DFT-PBEsol predicts that zinc blende AlN doped with 16.7% Fe on the cation sites (zero pressure, one Al40Fe8N48 SQS) (remark: not checked against measurements; an electronic state is unsure) has a total energy relative to the wurtzite structure of 15.1 meV per formula unit.
r2SCAN with semicore states gives an O atom (bonded to 3 Ga at 1.90 to 2.00 Å) in indium gallium oxide (amorphous, 1 In per 5 Ga) (pristine, quenched model 4) (remark: such values missed their lab check; a learned potential made the glass) a ¹⁷O quadrupolar coupling constant C_Q of 3.54 MHz.
HSE06-D3//r2SCAN+rVV10 predicts that acetic acid adsorbed on bare amorphous Al2O3 (coverage 0.90 per nm², reacted: split into C2H3O2 (on Al) and H (on O), 1 O-H bond opened) (remark: not checked against measurements; one small patch, and a learned potential made the glass; other products may be lower) has a reaction energy for chemisorption from the gas, with reaction at the surface (negative = exothermic) of -2.44 eV.
RPBE//rev-vdW-DF2 predicts that the reaction TiCpCl3(g) + 3/2 Si2H6(g) → TiSi2(s) + CpH(g) + SiCl2(g) + 7/2 H2(g) + HCl(g) (remark: this method missed its lab check, putting depositions too far uphill) has a reaction energy from total electronic energies of 2.58 eV, a Gibbs reaction energy at 200 °C, all gases at 1 bar each of 0.19 eV, a Gibbs reaction energy at 300 °C, all gases at 1 bar each of -0.27 eV and a Gibbs reaction energy at 400 °C, all gases at 1 bar each of -0.73 eV.
r2SCAN on r2SCAN+rVV10 geometries predicts that an F atom (in ClF2; bonded to Cl) of reacted ClF3 (split into ClF2 (on Hf and O) and F (on Hf)) on hydroxylated monoclinic HfO2(001) surface (7.6 bridging OH/nm²) (coverage 0.95 × 10¹⁴ cm⁻²) (remark: other products may be lower; less sure, as electrons probably drifted into a level that the hole pulls down) has a F Bader charge (core-hole state, incl. hole charge) of 0.10 e and a Bader electrons gained by the adsorbate upon core-hole creation (overestimates the charge transfer) of 0.41.
r2SCAN ΔSCF gives an In atom (neighbours O at 2.09, 2.14, 2.16, 2.21 and 2.47 Å; H at 1.96 Å; nearest metal Zn at 2.97 Å; 1.96 Å from the defect) at interstitial H (charge -1; as H on metal; nearest metals In at 2.0 Å, In at 2.0 Å, Ga at 2.6 Å, Zn at 3.2 Å and In at 3.3 Å) in amorphous In-Ga-Zn-O (In:Ga:Zn = 2:3:1) (remark: not checked against measurements; a learned potential made the glass; usually not the lowest form at this charge; without the cell's charged background, about 0.2 eV higher per unit of positive charge) an In 3d binding energy relative to the average for indium in the defect-free film of -0.19 eV.
HSE06-D3(BJ)//r2SCAN+rVV10 gives the etch step Cl(g) → Cl (on its neighbour Si), with the surface's Ge-Si parted (the first reaction of Cl• near the Ge-Si dimer bond of (*Si)2(*SiCl)GeCl) on Si0.5Ge0.5(100)-(2×1), with one Cl on each dimer atom (near the site: one Si atom starts bonded to Cl at 2.04, Ge at 2.38, Ge at 2.39, Ge at 2.46 Å, 1.22 nm² cell) (remark: not checked against measurements; one random arrangement of the alloy; without the halogen atom's spin-orbit coupling) an adsorption energy of the reactant in the initial state, negative when bound of -0.20 eV.
RPBE//rev-vdW-DF2 predicts that AlH2F(ads) → AlH2(ads) + F(ads) on RuAl(110) with mixed Al/Ru termination (remark: this method puts whole depositions too far uphill) has a surface reaction energy ΔE, each adsorbate in its own cell of 1.71 eV.
LAK on r2SCAN geometries predicts that an O atom (bonded to 1 In and 2 Ga at 1.85 to 2.13 Å) (the 2nd highest in coupling of 3 such) in amorphous In-Ga oxide (In:Ga = 1:2) (defect-free, quenched sample 8) (remark: such values missed their lab check; a learned potential made the glass) has a ¹⁷O quadrupolar coupling constant C_Q of 5.56 MHz.
ωB97M-V/SMD//B3LYP-D4 predicts that the third transition state in the aqueous cleavage of the B-O bond of B(OH)F-OSi(OH)3 (a cluster model of borosilicate glass) by water (helped by H3PO4) (3 further explicit waters, etchant at 1 mol/L, associative path; at this point: H transfer) has a Wiberg bond index of the B–O bond to the leaving group of 0.57, an IAO charge on the central B atom of 0.96 e and a leaving O atom charge (IAO) of -0.82 e.
hybrid DFT (HSE06) gives a zinc-on-indium substitution in bixbyite In2O3 (indium site having 6 oxygen neighbours, mean distance 2.19 Å, excess of spin-up over spin-down worth 1 μB at charge 0 and 0 μB at charge -1, charge 0 relaxed to a metastable form) (remark: the same atoms are lower as another defect; the host also self-traps holes; from an extrapolated curve; such barriers missed their lab check, and real ones can be far lower) a classical hole-capture energy barrier from the crossing of the configuration-coordinate curves, initial charge -1 of 0.04 eV.
DFT (r2SCAN) gives a Ga atom (bonded to 4 O; 3.41 Å from the defect) at an O vacancy (charge 0; the missing O was bonded to 3 Ga; nearest metals Ga at 1.4 Å, Ga at 1.5 Å, Ga at 2.8 Å, Ga at 3.2 Å and Ga at 3.3 Å) in amorphous Ga2O3 (remark: such values missed their lab check; a learned potential made the glass) a ⁷¹Ga quadrupole coupling constant (C_Q) of 10.5 MHz and an electric field gradient asymmetry parameter of 0.71.
transition-state theory with Eckart tunneling on PBE0-D3(BJ)//ωB97X-D3(BJ) predicts that the gas-phase reaction Hf(MeCp)2(CH3)2 + Si(OH)(NH2)3 → Hf(OSi(NH2)3)(MeCp)2(CH3) + CH4 (second reactant: a molecular model of a silanol on nitride; surface modeled: silicon nitride) (remark: not checked against measurements) has a log₁₀ of the rate coefficient in cm³ molecule⁻¹ s⁻¹ at 100 °C in the high-pressure limit of -18.6, a log₁₀ of the rate coefficient in cm³ molecule⁻¹ s⁻¹ at 200 °C in the high-pressure limit of -18.4, a log₁₀ of the rate coefficient in cm³ molecule⁻¹ s⁻¹ at 300 °C in the high-pressure limit of -18.3 and a log₁₀ of the rate coefficient in cm³ molecule⁻¹ s⁻¹ at 400 °C in the high-pressure limit of -18.2.
HISS predicts that the complex formed by an aluminum-on-gallium substitution and a beryllium-on-gallium substitution in wurtzite GaN (N↑ − N↓ equivalent to 1 μB at q = 0 and 0 μB at q = -1) (remark: such values missed their lab check) has an effective phonon frequency ħΩ for charge state 0 in the 0/-1 configuration coordinate diagram of 39 meV, a Franck–Condon energy E_FC in final charge state -1, from the ground-state geometry of initial charge state 0 of 1.26 eV, a Huang–Rhys factor S for relaxation in charge state -1 from the geometry of charge state 0 of 25, an effective phonon frequency ħΩ for charge state -1 in the 0/-1 configuration coordinate diagram of 48 meV and a PL FWHM (0 K, electron capture, initial charge 0) of 0.46 eV.
r2SCAN ΔSCF gives C on O's site next to interstitial H in monoclinic ZrO2 [P21/c] (charge +3, on the O site with 3 Zr at 2.05 to 2.16 Å, atom: Zr with 6 O at 2.09 to 2.17 Å and 1 C at 2.24 Å, 2.2 Å from the defect) (remark: such values missed their lab check, which had only other elements) a Zr 3d binding energy shift with respect to the pristine bulk of -0.10 eV, an initial-state contribution to the Zr 3d core-level shift relative to the perfect crystal of 0.04 eV and a final-state contribution to the Zr 3d core-level shift relative to the perfect crystal of -0.14 eV.
binary-encounter-Bethe (BEB) theory on G0W0 levels//ωB97X-D3(BJ) predicts that gaseous RuOF4 (name: tetrafluorooxoruthenium) (remark: not checked against measurements) has an electron-impact total ionization cross section (TICS) at 200 eV of 9.60 Å², an electron-impact total ionization cross section (TICS) at 500 eV of 6.38 Å² and an electron-impact total ionization cross section (TICS) at 1000 eV of 4.07 Å².
PBE0-D3(BJ)//ωB97X-D3(BJ) gives the gas-phase formation of Zr(CH3CH2O)Cl3 and HCl from ZrCl4 and CH3CH2OH by protonolysis (remark: the same calculation in ωB97M-V missed its lab check on activation energies; the saddle lies below the separated products) an enthalpy of activation at 298 K (singlet pathway, from separated reactants) of -6.8 kJ mol⁻¹.
hybrid DFT (HSE06) predicts that an O vacancy near the o-HfO2(100)/a-SiO2 interface (5.0 Å into the amorphous SiO2 from interface 1, total charge 0, reaction: Si-Si + a free H atom → Si• + H-Si, or a bridge of H) (remark: one path at one site in one model; an end point may not be fully relaxed; may include a change elsewhere in the stack; not checked against measurements) has an IS energy w.r.t. neutral site + H atom at infinite separation of 0.04 eV.
binary-encounter-Bethe (BEB) theory on G0W0 levels//ωB97X-D3(BJ) predicts that gaseous Al(NMe2)3 (name: tris(dimethylamido)aluminium) (remark: not checked against measurements) has a ⟨σ_ion v⟩ for Maxwellian electrons at kT_e = 2 eV of 1.1e-15 m³/s, a ⟨σ_ion v⟩ for Maxwellian electrons at kT_e = 3 eV of 7.4e-15 m³/s, a ⟨σ_ion v⟩ for Maxwellian electrons at kT_e = 5 eV of 4.3e-14 m³/s and a ⟨σ_ion v⟩ for Maxwellian electrons at kT_e = 10 eV of 2.1e-13 m³/s.
PBEsol on r2SCAN geometries gives a germanium-on-titanium substitution in AlCTi2 [No. 194] (remark: not checked against measurements) a heat of solution of germanium (references: bulk Ge and bulk Ti) of 3.54 eV.
LC-ωPBE-D3(BJ)/SMD//B3LYP-D4 gives Si-Ge bond oxidation in an aqueous medium with ClO⁻ as the oxidant (SiGe represented by a SiH(GeH3)(OH)-GeH3 cluster) (3 additional explicit water molecules, 1 M etchant, single-step oxidation) (remark: this method missed its lab check) a ΔG_RC relative to isolated reactants (T = 25 °C) of 19.5 kJ mol⁻¹, a Gibbs energy of the transition state relative to the separated reactants (Si-O forms, Ge-O forms, Si-Ge breaks and O-Cl breaks, 25 °C) of 47.3 kJ/mol and a G_rel of the product complex (25 °C, reference: infinitely separated reactants) of -410.6 kJ mol⁻¹.
rev-vdW-DF2 gives an ordered monolayer of the carboxylic acid C7H6O2 (R-COOH → RCOO* + ½ H2, R = phenyl) on bare (111)-oriented platinum surface (grafting density 5 molecules/nm², 2 per simulation cell) (remark: this kind of calculation missed its lab check; such changes were mostly too negative) a coating-induced work function change of -2.34 eV.
r2SCAN+rVV10 gives rock-salt ZnO co-doped with 8.33 at.% Li and 8.33 at.% Sc (cation basis) (zero pressure, one Zn40Li4Sc4O48 SQS) an effective coordination number of zinc of 5.9, an average bond length of Zn of 2.125 Å, an effective coordination number of scandium of 5.9, an average bond length of Sc of 2.104 Å, an effective coordination number of lithium of 5.8 and an average bond length of Li of 2.169 Å.
LAK on r2SCAN geometries predicts that an O atom (bonded to 1 In and 3 Zn; 3.65 Å from the defect) at interstitial H (charge -1; as H on metal; nearest metals Zn at 1.7 Å, Zn at 1.7 Å, Zn at 2.9 Å, Zn at 3.1 Å and Zn at 3.2 Å) in indium zinc oxide (amorphous, 1 In per 5 Zn) (remark: such values missed their lab check; a learned potential made the glass; usually not the lowest form at this charge) has a ¹⁷O quadrupolar coupling constant C_Q of -2.56 MHz.